{"compound": "ordered Zn0.5Hg1.5GeTe4", "space_group": "C2", "method": "PBEsol", "mean atomic volume [Å^3/atom]": 31.1}
{"compound": "La12AgAl3", "space_group": "P4/mmm", "system": "Ge replacing Al (site 2 of 2), substituted fraction x = 1/6", "method": "PBEsol", "DOS near EF (about ±0.4 eV) [states/eV per atom]": 1.204}
{"compound": "AgZn4", "space_group": "Immm", "system": "(001) surface, 13.6 Å film", "method": "LDA", "remark": "doubtful: it includes the strain energy of another functional's geometry", "E_surf [J m-2]": 1.45}
{"compound": "TiPdNi4", "space_group": "F-43m", "system": "neutral Pd-on-Ti antisite, 24 atoms per supercell, pure elements as reference", "method": "r²SCAN+rVV10", "E_form [eV]": 2.51}